Computed values

r2SCAN predicts that Pd4Mo in I4/m (biaxial ε∥ = +1%, (001) plane) has an a of 6.268 angstrom, a length of lattice vector c of 3.797 angstrom, a density ρ of 11.61 g/cc, a mean nearest-neighbor separation of 2.717 angstrom, a minimum distance from Pd to its nearest neighbors of 2.716 angstrom and a maximum first-shell Pd–neighbour separation r_max of 2.880 angstrom.

r2SCAN predicts that LiIBr2 in P63/mmc (+2% uniaxial strain along [1-100]) has an a of 4.282 angstrom, a length of lattice vector c of 16.29 angstrom, a density ρ of 3.820 g/cc, a mean nearest-neighbor separation of 2.741 angstrom, a minimum distance from Br to its nearest neighbors of 2.726 angstrom and a maximum first-shell Br–neighbour separation r_max of 2.833 angstrom.

r2SCAN gives AlAgRb2Cl6 in Fm-3m an a of 10.09 angstrom, a density ρ of 3.350 g/cc and a mean nearest-neighbor separation of 2.622 angstrom.

r2SCAN+rVV10 gives AlB2N3 in Cm (at a pressure of 4 GPa) an a of 5.654 angstrom, a lattice constant b of 2.620 angstrom, a length of lattice vector c of 6.949 angstrom, a density ρ of 2.984 g/cc, a mean nearest-neighbor separation of 1.530 angstrom and a minimum distance from B to its nearest neighbors of 1.469 angstrom.